Computed values

Chevrel-phase Mo6PrS8; r2SCAN; volume-normalised absorption cross-section of a small spherical particle in water over 400–700 nm: 7.5 μm²/μm³; volume-normalised absorption cross-section of a small spherical particle in water over 700–1350 nm: 1.2 μm²/μm³
GaRhMg2 (space group P63/mmc, #194); r2SCAN; volume-normalised absorption cross-section of a small spherical particle in water over 400–700 nm: 23 μm²/μm³; volume-normalised absorption cross-section of a small spherical particle in water over 700–1350 nm: 7.4 μm²/μm³
Zn2Pd2Y (space group I4/mmm, #139); r2SCAN; volume-normalised absorption cross-section of a small spherical particle in water over 400–700 nm: 27 μm²/μm³; volume-normalised absorption cross-section of a small spherical particle in water over 700–1350 nm: 3.3 μm²/μm³
Gd3AlO (space group Pm-3m); r2SCAN; volume-normalised absorption cross-section of a small spherical particle in water over 400–700 nm: 19 μm²/μm³; volume-normalised absorption cross-section of a small spherical particle in water over 700–1350 nm: 4.5 μm²/μm³
FeY2B6 (space group Pbam, #55); r2SCAN; volume-normalised absorption cross-section of a small spherical particle in water over 400–700 nm: 13 μm²/μm³; volume-normalised absorption cross-section of a small spherical particle in water over 700–1350 nm: 3.6 μm²/μm³
GaNiEr (space group Pnma, #62); r2SCAN; volume-normalised absorption cross-section of a small spherical particle in water over 400–700 nm: 19 μm²/μm³; volume-normalised absorption cross-section of a small spherical particle in water over 700–1350 nm: 5.8 μm²/μm³
BiPtBaSb (space group Cmcm, #63); r2SCAN+rVV10; volume-normalised absorption cross-section of a small spherical particle in water over 400–700 nm: 21 μm²/μm³; volume-normalised absorption cross-section of a small spherical particle in water over 700–1350 nm: 7.4 μm²/μm³
L10 ZnPt; r2SCAN; volume-normalised absorption cross-section of a small spherical particle in water over 400–700 nm: 20 μm²/μm³; volume-normalised absorption cross-section of a small spherical particle in water over 700–1350 nm: 6.0 μm²/μm³
ZnMgSc2 (space group P4/mmm, #123); r2SCAN; volume-normalised absorption cross-section of a small spherical particle in water over 400–700 nm: 25 μm²/μm³; volume-normalised absorption cross-section of a small spherical particle in water over 700–1350 nm: 5.6 μm²/μm³
Sn2InMg (space group P4/mmm, #123); r2SCAN; volume-normalised absorption cross-section of a small spherical particle in water over 400–700 nm: 5.6 μm²/μm³; volume-normalised absorption cross-section of a small spherical particle in water over 700–1350 nm: 1.8 μm²/μm³
CoFeHfSc (space group F-43m, #216); r2SCAN; volume-normalised absorption cross-section of a small spherical particle in water over 400–700 nm: 12 μm²/μm³; volume-normalised absorption cross-section of a small spherical particle in water over 700–1350 nm: 4.5 μm²/μm³
Ni12YB6 (space group R-3m, #166); r2SCAN; volume-normalised absorption cross-section of a small spherical particle in water over 400–700 nm: 21 μm²/μm³; volume-normalised absorption cross-section of a small spherical particle in water over 700–1350 nm: 5.2 μm²/μm³